low-cristobalite SiO<sub>2</sub>(101) carrying 4.9 single (Q³) SiOH groups per 100 Å², reaction Ge-O-H* + SiH(NMe2)3 → Ge-O-SiH(NMe2)2* + HNMe2 (next cycle's ligand exchange; following O-H* + GeCl4 → O-GeCl3* + HCl and then O-GeCl3* + H2O → O-GeCl2(OH)* + HCl and then O-GeCl2(OH)* + H2O → O-GeCl(OH)2* + HCl and then O-GeCl(OH)2* + H2O → O-Ge(OH)3* + HCl; the grafted Ge is bonded to one O of the surface), cell area 1.63 nm²
functional: HSE06-D3(BJ)//r2SCAN+rVV10 with a ωB97M-V cluster correction
remark: not checked against measurements
E<sub>ads</sub> before reaction (negative = bound): -1.21 eV
overall reaction energy ΔE (isolated reactants → isolated products): -1.09 eV
pre-desorption reaction energy E<sub>rxn</sub> (vs. separated reactants): -1.61 eV
desorption energy E<sub>des</sub> of the gaseous product: 0.52 eV

Ge(110) with a single hydrogen atom chemisorbed on each first-layer germanium atom, etch step (*Ge)(*GeH)2GeCl + H2O(g) → (*Ge)(*GeH)GeCl(OH) + *GeH2 (H2O breaking the Ge-Ge chain bond), cell area 1.36 nm²
functional: rev-vdW-DF2//r2SCAN+rVV10
remark: not checked against measurements
E<sub>ads</sub> of the reactant (negative if bound): -0.23 eV
product energy relative to the separated reactants: 1.25 eV

Si(111) with a single hydrogen atom chemisorbed on each first-layer silicon atom, etch step (*Si)SiI3 + HI(g) → *SiH + SiI4(g) (HI breaking the last Si-Si back bond), cell area 1.15 nm²
functional: RPBE//r2SCAN+rVV10
remark: not checked against measurements
E<sub>ads</sub> of the reactant (negative if bound): 0.07 eV
overall reaction energy (isolated reactants to isolated products): -1.09 eV